Computed values

AlCl2I adsorbate on D0₂₃-type ZrAl3(110), Al termination was studied in rev-vdW-DF2, where its shortest adsorbate-to-substrate Al–Zr bond distance equals 2.79 angstrom, its shortest bond from adsorbate Al to surface Al equals 2.82 angstrom, its shortest adsorbate-to-substrate Cl–Al bond distance equals 2.37 angstrom, its shortest adsorbate-to-substrate I–Al bond distance equals 2.97 angstrom, its max. Al-Cl bond length (adsorbate) equals 2.39 angstrom and its intra-adsorbate Al–I bond length equals 2.69 angstrom.